Calculated properties

When the aqueous-phase ligand exchange [Co(C5H7O2)(H2O)4]⁺ + C5H7O2⁻ → [Co(C5H7O2)2(H2O)2] + 2 H2O (ligand, in any protonation state: acetylacetonate) is calculated with LC-ωPBE-D3(BJ)/SMD//B3LYP-D4 with no outer waters (remark: the same calculation in ωB97M-V/SMD missed its lab check; the method's mean absolute error on like measurements is 10.4 log units), the log K for binding at 25 °C is 13.0. We ran r2SCAN-D4/SMD//B3LYP-D4 with no outer waters on the aqueous equilibrium [In(H2PO4)2(H2O)4]⁺ + H2PO4⁻ ⇌ [In(H2PO4)3(H2O)3] + H2O (ligand, in any protonation state: phosphate) (remark: the same calculation in ωB97M-V/SMD missed its lab check; the method's mean absolute error on like measurements is 10.1 log units) and found that its log K for binding at 25 °C is 10.2. When the aqueous ligand substitution [Ir(H2O)6]³⁺ + C2H7NO → [Ir(C2H7NO)(H2O)4]³⁺ + 2 H2O (ligand, in any protonation state: ethanolamine) is calculated with LC-ωPBE-D3(BJ)/SMD//B3LYP-D4 with no outer waters (remark: the same calculation in ωB97M-V/SMD missed its lab check; the method's mean absolute error on like measurements is 10.4 log units), the log K for binding at 25 °C is 19.9. We ran PBE0-D3(BJ)/SMD//B3LYP-D4 with 12 explicit outer waters on the reaction [Ga(C3H2O4)2(H2O)2]⁻(aq) + C3H2O4²⁻(aq) ⇌ [Ga(C3H2O4)3]³⁻(aq) + 2 H2O (ligand, in any protonation state: malonate) (remark: the same calculation in ωB97M-V/SMD missed its lab check; the method's mean absolute error on like measurements is 3.3 log units) and found that its log K for binding at 25 °C is -1.3. When the complex formation step Sr(H2O)9²⁺ + Br⁻ ⇄ SrBr(H2O)7⁺ + 2 H2O in aqueous medium is calculated with ωB97M-V/SMD//B3LYP-D4 with 12 explicit outer waters (remark: this method missed its lab check; the method's mean absolute error on like measurements is 2.5 log units), the log K for binding at 25 °C is -1.4 and the ΔG° of reaction at 25 °C is 7.9 kJ mol⁻¹. We ran r2SCAN-D4/SMD//B3LYP-D4 with no outer waters on the aqueous-phase conversion of [Ga(H2O)6]³⁺ to [Ga(C5H10NO2S)(H2O)4]²⁺ by uptake of C5H10NO2S⁻ and loss of 2 H2O (ligand, in any protonation state: L-methioninate) (remark: the same calculation in ωB97M-V/SMD missed its lab check; the method's mean absolute error on like measurements is 10.1 log units) and found that its log K for binding at 25 °C is 22.5. We ran ωB97M-V/SMD//B3LYP-D4 with no outer waters on [Ru(C3H4N2)(H2O)5]²⁺ + C3H4N2 ⇌ [Ru(C3H4N2)2(H2O)4]²⁺ + H2O in water (ligand, in any protonation state: pyrazole) (remark: this method missed its lab check; the method's mean absolute error on like measurements is 9.3 log units) and found that its log K for binding at 25 °C is 8.2 and its ΔG° of reaction at 25 °C is -46.7 kJ mol⁻¹. When [Cu(H2O)4]⁺(aq) + C6H18N4(aq) ⇌ [Cu(C6H18N4)]⁺(aq) + 4 H2O (ligand, in any protonation state: triethylenetetramine) is calculated with LC-ωPBE-D3(BJ)/SMD//B3LYP-D4 with no outer waters (remark: the same calculation in ωB97M-V/SMD missed its lab check; the method's mean absolute error on like measurements is 10.4 log units), the log K for binding at 25 °C is 27.6. When the aqueous equilibrium [Ce(H3SiO4)(H2O)7]²⁺ + H3SiO4⁻ ⇌ [Ce(H3SiO4)2(H2O)6]⁺ + H2O (ligand, in any protonation state: silicate) is calculated with ωB97M-V/SMD//B3LYP-D4 with 12 explicit outer waters (remark: this method missed its lab check; the method's mean absolute error on like measurements is 2.5 log units), the log K for binding at 25 °C is 4.0 and the ΔG° of reaction at 25 °C is -22.7 kJ mol⁻¹. We ran ωB97M-V/SMD//B3LYP-D4 with 12 explicit outer waters on the aqueous equilibrium [Bi(C2H8NO)(OH)(H2O)5]³⁺ + C2H7NO ⇌ [Bi(C2H6NO)(C2H8NO)(H2O)4]³⁺ + 2 H2O (ligand, in any protonation state: ethanolamine) (remark: this method missed its lab check; the method's mean absolute error on like measurements is 2.5 log units) and found that its log K for binding at 25 °C is 6.1 and its ΔG° of reaction at 25 °C is -35.0 kJ mol⁻¹. When the formation of [Cr(CH3N5)2(OH)2(H2O)2]⁺ from [Cr(CH3N5)(OH)(H2O)4]²⁺ and CH2N5⁻ with release of H2O in aqueous solution (ligand, in any protonation state: 5-aminotetrazolate) is calculated with PBE0-D3(BJ)/SMD//B3LYP-D4 with no outer waters (remark: the same calculation in ωB97M-V/SMD missed its lab check; the method's mean absolute error on like measurements is 10.0 log units), the log K for binding at 25 °C is 10.7. We ran r2SCAN-D4/SMD//B3LYP-D4 with no outer waters on the aqueous equilibrium [Co(C2H4NO2)(H2O)4]²⁺ + C2H4NO2⁻ ⇌ [Co(C2H4NO2)2(H2O)2]⁺ + 2 H2O (ligand, in any protonation state: glycinate) (remark: the same calculation in ωB97M-V/SMD missed its lab check; the method's mean absolute error on like measurements is 10.1 log units) and found that its log K for binding at 25 °C is 25.0.